Simulation summary

compound, symmetry, system, theory, remark, result
Cd2PbS3, P63mc, -, vdW-DF-cx, -, mean electron effective mass 0.33 electron masses
ordered SrSe₀.₂₅Te₀.₇₅, "Cmmm, no. 65", -, r2SCAN+SOC, -, calculated smallest direct gap 1.935 eV
silver copper sulfide, "P6₃/mmc, no. 194", -, vdW-DF-cx, doubtful: it relaxed to a cell whose proportions differ from the given one's by over 8%, density of states within about 0.2 eV of the Fermi level 0.036 states/eV per atom
Ge₅Si₇, "P3m1, no. 156", -, HSE06, -, calculated smallest direct gap 1.575 eV
ordered CaTe₀.₆S₀.₂Se₀.₂, "Cm, no. 8", at the lattice parameters of Sr₅Te₃SSe, r2SCAN, -, lowest optical phonon at the zone centre (negative if imaginary) 48.54 cm⁻¹
ordered Cd₀.₂Hg₀.₄Zn₀.₄Se, "R3m, no. 160", -, HSE06, -, calculated band gap 0.76 eV
ZnSiSe₃, "R3̄, no. 148", -, SCAN+rVV10, -, calculated smallest direct gap 1.413 eV
Al₂InW, "I4/mmm, no. 139", -, MACE-MPA-0 (machine-learned potential), without LO-TO splitting, highest zone-center phonon frequency 244 cm⁻¹
La8Se3S9, Pm, -, r2SCAN, -, volume 26.0 Å³ per atom
Zr2AgAl, I4/mmm, on the lattice of Zr2ZnAl, r2SCAN, -, resistivity from phonons at 300 K (in the basal plane) 20.50 μΩ cm; resistivity from phonons at 300 K (along c) 35.88 μΩ cm; electron-phonon coupling constant λ 0.450; electrons' mean free path at 300 K 5.104 nm
SnGeSi, "Cm, no. 8", -, TM, doubtful: it includes the strain energy of another functional's geometry, energy of mixing from Ge2Si and Sn2Si in the Imma structure 8.274 meV/atom
Cu₃KO₂, "P3̄m1, no. 164", -, MACE-MPA-0 (machine-learned potential), -, volume 19.4 Å³ per atom
Mg₂BC₂, "I4/mmm, no. 139", -, LDA, -, calculated band gap 0.00 eV
SnPbGe2, Pmc21, -, AM05+SOC, -, density of states within about 0.2 eV of the Fermi level 0.090 states/eV per atom
ordered In₀.₂Ga₀.₈As₀.₄Sb₀.₆, "Imm2, no. 44", biaxially strained by -1% in the (001) plane, MACE-MPA-0+D3(BJ) (machine-learned potential), without LO-TO splitting, highest zone-center phonon frequency 242 cm⁻¹
BiCdRbF₆, "P312, no. 149", -, PET-MAD-S 1.6 (machine-learned potential), -, volume 20.9 Å³ per atom